DFT results

r²SCAN+D4 run on Zn2(CN2)Cl2 in C2/m finished: net magnetic moment μ = 0.00 μ_B/atom
r²SCAN+rVV10 run on Rb6ZnTe4 in P6_3mc finished: piezoelectric d coefficient for hydrostatic loading = 14.7 pC/N, minimum principal piezoelectric strain coefficient for a field along the polar axis = -19.2 pC/N, largest shear component of the piezoelectric tensor dij = 55.7 pC/N, maximum thickness-shear mode (TSM) coupling k² = 15.3 %
HSE06 with spin-orbit coupling where it matters, averaged at 300 K run on La2ZnSnO6 in P2_1/c, carriers: holes finished: average hole effective mass (HSE06) = 1.27 m_e
Boltzmann equation in r²SCAN run on α-YSF finished: r2SCAN BTE coherent share of κ_lat at 300 K = 5 %, lattice thermal conductivity (κxx + κyy + κzz)/3 at 300 K in r2SCAN = 5.47 W/mK, ratio of κL in the most conductive direction to that in the least conductive at 300 K (Boltzmann transport, r²SCAN) = 1.30, smallest principal value of the lattice thermal conductivity tensor at 300 K from the Boltzmann transport equation with r²SCAN = 4.56 W/mK
r²SCAN+rVV10 run on NaCu3S in P4/nmm finished: volume = 14.1 Å3/atom
r²SCAN run on AuSb8Te in R-3m finished: fraction of incident solar radiation absorbed by a flat surface = 11 %, plasmonic FOM (−Re ε/Im ε) at 633 nm = 2.59, reflectance R at λ = 633 nm = 90 %, light transmittance τv of a layer of thickness 10 nm under daylight illumination = 17 %, reflectance contrast between polarisations at 633 nm = 3 points, imaginary part of the interband dielectric function averaged over 800–2500 nm = 82.0
r²SCAN run on CaPdH in P4/mmm finished: density = 5.37 g/cm3, E_hull (compound itself excluded from the hull) = 65 meV per atom, cohesive energy (E_coh) = 3.47 eV atom⁻¹, density of states at the Fermi level = 0.28 per eV per atom
DFT-LDA run on PbTiO3 in P4mm finished: formation energy from the elements = -2.62 eV atom⁻¹ [measured: formation enthalpy -286.5 kcal/mol (distorted CaTiO3 type, 298 K)]
r²SCAN run on KBeB3N4 in Pmm2 finished: net magnetic moment μ = 0.00 μ_B/atom
r²SCAN run on CaGaSn in Pnma finished: fraction of incident solar radiation absorbed by a flat surface = 41 %, plasmonic FOM (−Re ε/Im ε) at 350 nm = 0.56, reflectance R at λ = 350 nm = 61 %, light transmittance τv of a layer of thickness 10 nm under daylight illumination = 20 %, reflectance contrast between polarisations at 350 nm = 11 points, second-highest principal plasma energy divided by the highest = 0.89
GGA-PBE run on LuNiIrB in C2 finished: volume = 14.3 Å3/atom
phonons alone in PBEsol, at 300 K run on Ag3O in P-31m finished: electronic mean free path ℓ at T = 300 K = 11.6 nm
HSE run on NaRuBr3 in R-3 finished: calculated minimum direct energy gap = 2.87 eV
r²SCAN run on Li3H2F in Cmcm (remark: without LO-TO splitting) finished: highest phonon wavenumber at q = 0 (without LO–TO splitting) = 1138 1/cm
HSE run on KBO2 in R-3c finished: calculated minimum direct energy gap = 6.11 eV
r²SCAN+rVV10 run on CaSnTe2 in P4/mmm, gap: own, wavelength: 589, thickness: 500 finished: Δn at 589 nm = 0.308